According to GFN1-xTB (tight binding), ZrMoS4 (space group P-6m2, #187) (-2.4% biaxial strain parallel to (0001), zero out-of-plane strain) (remark: doubtful: it relaxed to a cell whose proportions differ from the given one's by over 8%) has a lowest optical phonon at the zone centre (negative if imaginary) of 24.61 cm⁻¹.